Computed values

TiMn4Al intermetallic (F-43m)
functional: revTPSS
density of states within about 0.4 eV of the Fermi energy: 1.215 states/eV per atom

barium molybdenum oxide (Ba3MoO6) (P2_1/c), Cs_{Ba} center (6-fold site), 1 in 12
functional: HSE06
calculated widest gap in the density of states around EF: 2.006 eV
calculated occupied-unoccupied gap: 1.036 eV
total magnetic moment per cell: 1 μ_B
maximum local spin moment: 0.416 μ_B

palladium gold tin antimonide (PdAu2Sn2Sb2) (C2/m), (010)-oriented surface, 10.6 Å film
functional: HSE06
calculated band gap: 0.00 eV

Sr4Zn3Ge (Pmm2), neutral Zn interstitial, 32-atom cell
functional: PBEsol
density of states within about 0.4 eV of the Fermi energy: 0.728 states/eV per atom

ordered AgTe0.25Se0.25S1.5 (P1)
functional: r2SCAN
ΔHf: -0.06 eV per atom

C15 Laves phase TaV2, Mn_{Ta} center, 1 in 8
functional: optB88-vdW
remark: doubtful: the run may have ended in a false, metastable or unconverged electronic or spin state
density of states within about 0.4 eV of the Fermi energy: 1.244 states/eV per atom
total magnetic moment per cell: 0.000 μ_B
maximum local spin moment: 0.004 μ_B

Mn5Si3-type pentatitanium trisilicide, C_{Si} center, 1 in 12
functional: PBEsol
substitution energy: 1.94 eV

YCuS2 (P212121)
functional: HSE06
calculated widest gap in the density of states around EF: 2.104 eV
calculated occupied-unoccupied gap: 2.104 eV

Nb8Mn3Fe5 intermetallic (Pm-3m)
functional: SCAN
magnetic moment: 0.38 μB/atom

silver cadmium bismuth oxide (Ag3Cd2BiO6) (C2/m), (010)-oriented surface, 15.2 Å film
functional: PBEsol
remark: doubtful
work function: 5.08 eV

TaW4Mo4 (I4/mmm), (100) surface, 18.9 Å film
functional: PBEsol
surface energy: 3.96 J/m²

TaPt3S4Se4 (P3m1)
functional: optB88-vdW
density of states within about 0.4 eV of the Fermi energy: 0.220 states/eV per atom